Calculated properties

[r2SCAN+rVV10] SnGe2Sb2Te6 (R3m), at 6 GPa: volume = 27.0 Å³ per atom
[HSE] tetragonal Ti2N2O (#139): volume = 13.9 Å³ per atom